DFT results

| Crystal | Symmetry | System | Method | Remark | Result |
|---|---|---|---|---|---|
| Sn6SiO8 | F-43m | - | DFT-PBEsol | - | formation enthalpy -1.61 eV/atom |
| Sr₂BN₂F | Pnma, no. 62 | Al substituting for B (AlB), 25% Al | DD-r2SCANH | - | calculated largest gap near E_F 3.939 eV; calculated energy of the lowest unoccupied state relative to the highest occupied state 3.939 eV |
| ScPtPdIn(1 1 0) surface | F4̄3m, no. 216 | 9.2 Å film | DFT (r2SCAN) | - | specific surface energy 1.22 J/m2 |
| AgAlSSe | Cc, no. 9 | - | hybrid DFT (HSE06) | - | arithmetic mean of the Voigt and Reuss shear moduli 20.85 GPa; modulus of elasticity (Hill average) 56.14 GPa; Poisson's ratio (Voigt–Reuss–Hill average) 0.346; longitudinal sound velocity v_l (polycrystalline) 4.466 km s⁻¹; transverse elastic wave velocity in the polycrystal 2.165 km s⁻¹; Debye temperature from elastic constants 254.9 K |
| Ag₄Cu₃ | R3̄m, no. 166 | neutral vacant Cu site (VCu) (next to 3 Ag and 9 Cu), 28-atom cell, Cu-rich | r2SCAN+SOC | doubtful: it includes the strain energy of another functional's geometry | defect formation energy 0.90 eV |
| HgZn₂Te₃(0 1 0) surface | Imm2, no. 44 | 13.2 Å film | DFT-PBEsol | - | E_vac − E_CBM 3.96 eV |
| Sc4IrCu2In | R-3m | neutral In vacancy, 32-atom cell | DFT-PBEsol | - | average DOS within approximately ±0.4 eV of the Fermi level 0.705 states/eV per atom |
| MoCo₈(1 1 0) surface | I4/mmm, no. 139 | 15.8 Å film | DFT-PBEsol | - | specific surface energy 3.01 J/m2 |
| Fe₂CoNi₃(112̄0) surface | P3̄m1, no. 164 | 7.4 Å film | DFT-PBEsol | - | E_vac − E_F 4.40 eV |
| CaSn2 | - | (10-10) film, about 12 Å thick, with Pb for the outermost Sn | PBEsol+D3(BJ) | - | average DOS within approximately ±0.2 eV of the Fermi level 0.388 states/eV per atom |
| Ag₂Cu₃Al₂ | P3m1, no. 156 | - | PET-OMat-S (machine-learned potential) | - | arithmetic mean of the Voigt and Reuss shear moduli 37.00 GPa; modulus of elasticity (Hill average) 99.52 GPa; elastic tensor component C11 151.1 GPa; elastic tensor component C12 90.00 GPa; elastic tensor component C13 73.91 GPa; elastic tensor component C33 185.2 GPa |
| Cs2Zn2STe2 | C2/m | - | hybrid DFT (HSE06) | - | calculated E_gap 2.34 eV |
| AgAuS | P2₁/m, no. 11 | neutral vacant Au site (VAu), 36-atom cell, from the pure elements | MS1 | doubtful: it includes the strain energy of another functional's geometry | defect formation energy 0.65 eV |
| LaIrAuAl5 | Imm2 | (010) surface, 11.0 Å film | DFT (r2SCAN) | - | specific surface energy 1.43 J/m2 |
| Ti₃Sn | Pm3̄m, no. 221 | Ga substituting for Sn (GaSn), 1 in 8 | optB86b-vdW | - | average DOS within approximately ±0.4 eV of the Fermi level 1.489 states/eV per atom |
| La₃Au₈Al₃ | P1̄, no. 2 | - | WC | - | average DOS within approximately ±0.4 eV of the Fermi level 0.520 states/eV per atom |
| Cs2K2NiO4 | Cm | - | DFT (r2SCAN) | - | volume 21.1 Å^3/atom |
| ordered Zn₂Si₀.₅Ge₀.₅O₄ | I4̄, no. 82 | - | WC | doubtful: it includes the strain energy of another functional's geometry | ΔH_mix relative to Zn₂SiO₄ (I4̄2d) and Zn₂GeO₄ (I4̄2d) 4.852 meV/atom |
| TiIn3 | I4/mmm | neutral C interstitial, 36-atom cell, Ti-rich | DFT (r2SCAN) | - | defect formation energy 1.14 eV |
| Sr4Ni2AgAuAl8 | Cm | - | MS1 | - | average DOS within approximately ±0.4 eV of the Fermi level 0.444 states/eV per atom |
| ordered W₀.₂Mo₀.₈S₀.₈Se₁.₂ | Cm, no. 8 | - | N12 | - | electron effective mass m* 0.70 m₀ |
| TaMo7 | P4/mmm | neutral C interstitial, 32-atom cell | DFT (r2SCAN) | - | maximum host-atom displacement 0.326 Å |
| HgZn3SeTe3 | R3m | - | r2SCAN+SOC | - | calculated energy of the lowest unoccupied state relative to the highest occupied state 0.000 eV |
| ScPd₂In₇ | I4/mmm, no. 139 | neutral C interstitial (Cᵢ), 30-atom cell, from the pure elements | DFT (r2SCAN) | - | defect formation energy 1.78 eV |
| Bi₂In₃SbTe₉ | Cm, no. 8 | 2D slab, 1 layer | DFT (LDA) | doubtful | E_vac − E_VBM 5.39 eV |
| Ti₂Pd₂Ag | P4/mbm, no. 127 | - | EAM (force field) | without LO-TO splitting | highest Γ-point phonon frequency 294 cm-1 |
| Cu₂Sb₂Se₅ | C2/m, no. 12 | 2D slab, 2 layers | DFT (r2SCAN) | - | average DOS within approximately ±0.2 eV of the Fermi level 0.536 states/eV per atom |
| Si2CSn | Fmm2 | (100) surface, 5.5 Å film | hybrid DFT (HSE06) | - | E_vac − E_CBM 4.32 eV |
| NaO₂Br(0 1 0) surface | P2₁/c, no. 14 | 17.0 Å film | hybrid DFT (HSE06) | - | calculated direct band gap 3.692 eV |
| CrZrCN | R3m | (11-20) surface, 4.7 Å film | DFT (r2SCAN) | not the ground state | magnetic moment per atom 0.26 μ_B/atom |
| PdIn₂ | C2/m, no. 12 | Sn substituting for In (SnIn) (11-fold site), 1 in 24 | optB88-vdW | doubtful: it includes the strain energy of another functional's geometry | energy of substitution 0.22 eV |
| BaNiSn | P213 | (110) surface, 9.7 Å film | hybrid DFT (HSE06) | - | calculated E_gap 0.00 eV |